Simulation summary

Co1 Pt1(110) slab (P4/nmm, No. 129), 7.6 Å film by DFT (PBEsol) → work function φ 5.30 eV
Ag2 Ba1 Ga1 Ge1(100) slab (P4/nmm, No. 129), 9.1 Å film by DFT-LDA → work function φ 3.56 eV
Mo1 Rh2(001) slab (Pnma, No. 62), 12.3 Å film by hybrid DFT (HSE06) → work function φ 4.28 eV
Ca2 Ga1 Pd2(100) slab (C2/c, No. 15), 14.3 Å film by DFT (PBEsol) → work function φ 3.21 eV
ordered Hf2Sn0.5Ge0.5(101) slab (P4/mcc, No. 124), 6.3 Å film by optPBE-vdW → work function φ 3.77 eV
Sn2 Sr5, (001)-oriented film, about 8 Å thick, with In for the outermost Sn by DFT (r2SCAN) → work function φ 2.92 eV
PdNiSn, (010) film, about 9 Å thick (on the ordered crystal's own axes), with Ag for the outermost Pd by DFT (r2SCAN) → work function φ 4.40 eV
Al2 Ga3 Y1(10-10) slab (P-3m1, No. 164), 7.8 Å film by MS0 → work function φ 4.33 eV
Ag1 Ba1 Ga3(100) slab (I4mm, No. 107), 6.7 Å film by DFT (r2SCAN) → work function φ 3.22 eV
Ru1 Ta1 Ti1 W1(110) slab (P4mm, No. 99), 8.9 Å film by hybrid DFT (HSE06) → work function φ 4.63 eV
Pt1 Si1 Y2(010) slab (Amm2, No. 38), 7.9 Å film by DFT (PBEsol) → work function φ 3.40 eV
Ni4 Zn1, (110)-oriented film, about 12 Å thick ({210} on the underlying cubic axes), with Co for the outermost Ni by hybrid DFT (HSE06) (remark: doubtful) → work function φ 4.08 eV
Co1 Ge3 La1(100) slab (I4mm, No. 107), 4.3 Å film by HSE03 → work function φ 4.18 eV
Ga3 Rh1 Sc3 Si2(10-10) slab (P-62m, No. 189), 22.6 Å film by DFT (r2SCAN) → work function φ 3.57 eV
ScPt2In, (110) film, about 9 Å thick, with Al for the outermost In by DFT (r2SCAN) → work function φ 4.15 eV
YbRu2Si2 (I4/mmm), (100) surface, 8.3 Å film by DFT (PBEsol) → work function φ 4.37 eV
Hf1 S2 Se2 Ta1 (Cm, No. 8), freestanding sheet, 2 layers by HSEsol (remark: doubtful) → work function φ 5.00 eV
Ca5Mg (P4/mmm), (110) surface, 11.1 Å film by DFT-LDA → work function φ 2.74 eV
Al1 Ta3(010) slab (Cmcm, No. 63), 14.2 Å film by HISS+SOC → work function φ 4.55 eV
Ir2O2F3 (C2/c), (001) surface, 13.6 Å film by hybrid DFT (HSE06) → work function φ 6.16 eV
Hf1 Nb1 Ni1 Si2(010) slab (C2/m, No. 12), 5.7 Å film by N12 → work function φ 4.07 eV
In3 P1 Sb2(11-20) slab (P-3m1, No. 164), 8.0 Å film by DFT (PBEsol) → work function φ 4.55 eV
Au1 C1 Zr2(001) slab (Cmcm, No. 63), 7.0 Å film by DFT (r2SCAN) → work function φ 3.86 eV
Ca4 Ir1 Zn1(001) slab (C2/c, No. 15), 11.0 Å film by hybrid DFT (HSE06) → work function φ 2.90 eV
Y4ScCu5 (P4/mmm), (110) surface, 9.6 Å film by hybrid DFT (HSE06) → work function φ 3.25 eV
La2RhSn4 (Amm2), (010) surface, 11.5 Å film by r²SCAN+SOC → work function φ 3.68 eV
Al2 B6 Mg1(10-10) slab (P6/mmm, No. 191), 18.2 Å film by r²SCAN+D4 → work function φ 5.11 eV
Zr2Ag3 (I4/mmm), (110) surface, 4.7 Å film by DFT (r2SCAN) → work function φ 3.90 eV
Co2 Ni1 Si3(10-10) slab (P-3m1, No. 164), 13.5 Å film by DFT (r2SCAN) → work function φ 4.97 eV
SrAuCuSi2 (I-4m2), (100) surface, 6.4 Å film by WC → work function φ 3.55 eV
In3 Sc2(110) slab (P4/m, No. 83), 10.0 Å film by DFT (PBEsol) → work function φ 3.54 eV
Al1 C2 Sb1 Zr4(11-20) slab (P-6m2, No. 187), 6.7 Å film by SOGGA → work function φ 3.32 eV